Simulation summary

r²SCAN on HSE06 geometries predicts that Ta on the Hf site (Ta_Hf) in polar orthorhombic HfO2 in Pca21 (charge -1, spin 1, about C1 symmetry, nucleus: O with 2 Hf at 2.08 Å and 1 Ta at 2.12 Å, 2.12 Å from the atom with the most spin) (remark: the electron may be partly the host's own; in a test radical the isotropic part was over 25% off the all-electron value) has a ¹⁷O A_iso of 0.23 MHz and an anisotropic ¹⁷O hyperfine coupling constant b (A∥ = a + 2b) of 0.92 MHz.